[PBE0@PBE] akimotoite (MgSiO3) in No. 148, (0001) surface plane, 9.1 Å film: VBM depth below vacuum = 6.9 eV
[revPBE+D3] 2H beta-GaSe, nanosheet, 2 layers: VBM depth below vacuum = 5.3 eV [experiment: GaSe (phase not stated): ionisation energy 5.4 eV]